DFT results

Within HSE06-D3(BJ)//r²SCAN+rVV10, the reaction O-[C4H12NSi]* + Hf(MeCp)2Me(OMe) → O-Hf(MeCp)2(OMe)* + [C4H12NSi]Me (Hf(MeCp)2Me(OMe) = methoxo(methyl)bis(methylcyclopentadienyl)hafnium) at a full inhibitor layer of bis(dimethylamino)dimethylsilane (bound by SiMe2(NMe2)2 + H* → SiC4H12N* + C2H7N; 2.1 per nm²), less one molecule per cell, on amorphous SiO2 with 4.1 OH/nm² (slab cell with a surface area of 1.45 nm²) (remark: not checked against measurements; one patch of a glass that a learned potential made; the reference layer relaxed to a lower form; the slab has a lower form) is found to have an energy of the adsorbed products relative to the separated reactants of -0.12 eV and a ΔE_rxn (separated reactants → separated products) of -0.29 eV.
Within optB88-vdW//rev-vdW-DF2, the reaction RuH2(PF3)4* → RuH2(PF3)3* + PF3* on Ru(0001) precovered with 5.7 CO per nm² (1.59 nm² cell) (remark: this method puts whole depositions too far uphill; it may split as it lands) is found to have a Δ_rE for separately adsorbed species of -1.69 eV.
the surface reaction Ti(NH2)I3_ads → Ti(NH)I3_ads + H_ads on TiN(100), N/Ti termination was studied in rev-vdW-DF2 (remark: this method puts whole depositions too far uphill), where its Δ_rE for separately adsorbed species equals 0.73 eV.
Within optB88-vdW//rev-vdW-DF2, the splitting of cyclo[CH2CH2CH2CH2CH2CH2CH2CH2] into cyclo[CH2CH2CH2CH2CH2CH2CH2CH] and atomic hydrogen on silicon-terminated PtSi(011) (all species adsorbed, axes b < a < c) (remark: not checked against measurements) is found to have a Δ_rE for separately adsorbed species of -0.92 eV.
Within optB88-vdW//rev-vdW-DF2, the Ir(CH2CHCH2)3* + H* → Ir(CH2CHCH2)2* + CH3CHCH2* step on the (111) surface of Ir (remark: this method puts whole depositions too far uphill) is found to have a Δ_rE for separately adsorbed species of -2.74 eV.
Within optB88-vdW//rev-vdW-DF2, the elementary step CHCHCCCH* → CHCHC* + CHC* on NiSi(111) with mixed Ni/Si termination (remark: not checked against measurements) is found to have a Δ_rE for separately adsorbed species of 0.47 eV.
Within rev-vdW-DF2, H2* → 2 H* on H-precovered Mo(110) (10.7 H/nm²) (lateral cell area: 1.12 nm²) (remark: not checked against measurements; it may split as it lands) is found to have a Δ_rE for separately adsorbed species of -1.10 eV.
Within RPBE//rev-vdW-DF2, the reaction Hf(N(CH3)2)4* → Hf(CH3NCH2)(N(CH3)2)3* + H* on Hf/N-terminated HfN(100) (remark: this method puts whole depositions too far uphill; the program warned about an electronic state) is found to have a Δ_rE for separately adsorbed species of -0.70 eV.